{"compound": "a-GaZnO (Ga:Zn = 2:1)", "system": "Ga atom (bonded to 4 O; 2.44 Å from the defect) at interstitial H (charge -1; as a hydroxyl; nearest metals Ga at 2.4 Å, Ga at 2.4 Å, Ga at 2.6 Å, Ga at 2.9 Å and Ga at 3.0 Å)", "method": "DFT-r2SCAN", "remark": "such values missed their lab check; a learned potential made the glass; metals trap two of the electrons; includes a lasting rearrangement of the glass", "nuclear quadrupole coupling constant C_Q of ⁷¹Ga [MHz]": 22.2, "ηQ": 0.52}
{"compound": "MoO(acac)* → Mo(acac)* + O* on the Mo(321) surface", "system": "acac: acetylacetonate", "method": "harmonic transition-state theory on r2SCAN+rVV10//rev-vdW-DF2", "remark": "the same calculation in rev-vdW-DF2 missed its lab check on barriers", "200 °C forward rate constant, log10(k/s⁻¹)": 2.5, "300 °C forward rate constant, log10(k/s⁻¹)": 4.3, "400 °C forward rate constant, log10(k/s⁻¹)": 5.6, "log10 of the backward rate constant in site⁻¹ s⁻¹ at 300 °C and unit coverages": 7.7}
{"compound": "W_Al substitutional defect at the Al3Sc(111)/Ti(0001) coincidence-lattice interface", "system": "one solute atom per 0.87 nm², matched at 1:4 surface cells, rotated by 0°, Ti strained by -1.6% and -1.6%", "method": "DFT-r2SCAN", "remark": "not checked against measurements; an idealized interface, with no sites tried inside the Ti; the conductor would break within itself first", "surface segregation energy of a substitutional solute from bulk Al3Sc onto the Al3Sc fracture surface (< 0 when bound) [eV]": 0.06}
{"compound": "gas-phase formation of W(NH2)2Cl3 and HCl from W(NH2)Cl4 and NH3 by protonolysis", "method": "PBE0-D3(BJ)//ωB97X-D3(BJ)", "remark": "the same calculation in ωB97M-V missed its lab check on activation energies; strong spin-orbit coupling is left out", "enthalpy of activation at 298 K (doublet pathway, from separated reactants) [kJ mol⁻¹]": 20.1}
{"compound": "the gas-phase protolysis SiHCl3 + CH3C(O)OH → SiHCl2OC(CH3)(O) + HCl", "method": "PBE0-D3(BJ) on a saddle from the learned potential OrbMol-v2", "remark": "not checked against measurements; DFT didn't confirm this saddle", "electronic energy of the singlet transition state relative to the separated reactants [kJ mol⁻¹]": 34.8}
{"compound": "2H-molybdenum disulfide", "system": "Cl–N defect pair (Cl_S–N_S), 2H polytype, at the measured lattice, charge -1, Cs symmetry", "method": "DFT-HSE06", "mean separation of the defect's nitrogen atom from 3 neighbouring molybdenum atoms [angstrom]": 1.979}
{"compound": "near-interface V_O, SiO2 on the polar faces of Al0.25Ga0.75N", "system": "1.1 Å into the amorphous SiO2 from interface 2, the N face, (000-1), of Al0.25Ga0.75N against SiO2, total charge 0, reaction: Si-Si + H2O → Si-OH + H-Si", "method": "DFT-r2SCAN", "remark": "one path at one site in one model; the bonds that change differ from those named; an end point may not be fully relaxed; more than one step, with one saddle converged; the path dips below its end; the reactants have a lower arrangement; only H's modes are counted, with one too many at the saddle; not checked against measurements", "forward-barrier shift from zero-point motion with hydrogen [eV]": -0.052, "zero-point energy of the transition state minus that of the reactant state, with deuterium [eV]": -0.037, "zero-point correction to the reverse barrier with hydrogen [eV]": 0.024, "ΔZPE‡_rev (D) [eV]": 0.017, "zero-point energy correction to the reaction energy, with hydrogen [eV]": -0.076, "zero-point energy contribution to ΔE of reaction, with deuterium [eV]": -0.054}
{"compound": "β-Si3N4 (0001) surface without adsorbates", "system": "C atom (in C6H14NSi; bonded to 2 H and C, and to Si of the surface; C-C 1.58 Å, C-surface Si 1.88 Å) of reacted SiH3(NiPr2) (split into C6H14NSi (on N and Si), H (on Si) and 2 × H (on N)), coverage 0.67 per nm²", "method": "r2SCAN+rVV10", "remark": "the surface is metastable, as it has a lower form; other products may be lower", "C–H bond length [angstrom]": 1.10, "height above the topmost non-hydrogen atom of the adsorbate-free surface [angstrom]": 1.5}
{"compound": "gas-phase ligand exchange Zr(N(CH3)2)4 + SiH2Cl2 → Zr(N(CH3)2)3Cl + SiH2ClN(CH3)2", "method": "PW6B95-D3(BJ)//ωB97X-D3(BJ)", "remark": "not checked against measurements", "enthalpy of the singlet transition state for step 2 of 2 relative to the separated reactants at 298 K [kJ mol⁻¹]": -51.2}
{"compound": "decomposition of adsorbed Al(N(CH3)2)3 to Al(N(CH3)2)2* + N(CH3)2* on the Al-terminated Ni2Al3(10-11) slab", "method": "RPBE//rev-vdW-DF2", "remark": "this method puts whole depositions too far uphill", "reaction energy E_rxn, non-interacting separate adsorbates [eV]": -0.21}
{"compound": "a-InZnO (In:Zn = 1:2)", "system": "O atom (bonded to 2 In and 2 Zn at 1.92 to 2.18 Å), defect-free, quenched sample 6", "method": "LAK on r2SCAN geometries", "remark": "such values missed their lab check; a learned potential made the glass; the sign means little, as η is near 1", "¹⁷O quadrupolar coupling constant C_Q [MHz]": 1.18}
{"compound": "clean (2×2) adatom-reconstructed Si(111) surface, with rest atoms, after uptake of 15.6 F atoms/nm²", "system": "1.53 nm² cell", "method": "r2SCAN+rVV10", "remark": "a rebuilt layer, which a real surface needn't reach; from a provisional projection", "average back-bond ICOHP to Si before surface modification (bonds that stay intact, surface Si that receives 3 added F) [eV]": -4.28, "post-modification mean ICOHP of surviving Si-Si back bonds at surface Si bonded to 3 added F [eV]": -6.13}
{"compound": "reaction Ir(hfac)(CO)2(g) + 3 CH3OH(g) → Ir(s) + 3/2 C2H2(g) + 7 CO(g) + 2 H2(g) + 6 HF(g)", "system": "hfac: hexafluoroacetylacetonate", "method": "RPBE//rev-vdW-DF2", "remark": "this method missed its lab check, putting depositions too far uphill", "E_elec(products) − E_elec(reactants) [eV]": 6.39, "ΔG_rxn (200 °C, each gas at 1 bar) [eV]": -3.67, "ΔG_rxn (300 °C, each gas at 1 bar) [eV]": -5.50, "ΔG_rxn (400 °C, each gas at 1 bar) [eV]": -7.33}
{"compound": "(Sc, P):HfO2, antipolar orthorhombic Pbca, Sc/(all cations) = 6.25%, P/(all cations) = 6.25%", "system": "stress-free, one quasi-random Hf28Sc2P2O64 cell", "method": "r2SCAN+rVV10", "remark": "not checked against measurements", "shortest cell edge in the pseudocubic setting [angstrom]": 5.015, "intermediate pseudocubic lattice constant [angstrom]": 5.064, "longest pseudocubic axis [angstrom]": 5.192}
{"compound": "gas-phase addition reaction Rh[MeC(NMe)2](CO)2 + PH3 → RhH[MeC(NMe)2](PH2)(CO)2", "system": "Me-amd: N,N'-dimethylacetamidinate", "method": "PW6B95-D3(BJ)//ωB97X-D3(BJ)", "remark": "the same calculation in ωB97M-V missed its lab check on activation energies", "H(TS) − H(separated reactants) at 298 K on the singlet (S = 0) surface [kJ mol⁻¹]": 65.8}
{"compound": "the reactant complex of the gas-phase ligand exchange TaH3I2 + AlH3 → TaH4I + AlH2I", "system": "singlet", "method": "ωB97X-D3(BJ)", "length of the Ta–I bond that is cleaved in the reaction [angstrom]": 2.65, "Mayer bond order of the Ta–I bond broken in the reaction": 1.13, "length of the Al–H bond that is cleaved in the reaction [angstrom]": 1.69, "Mayer bond order of the Al–H bond broken in the reaction": 0.53, "Ta-H bond distance (bond that forms during the reaction) [angstrom]": 1.95, "Mayer bond order of the Ta–H bond formed in the reaction": 0.40}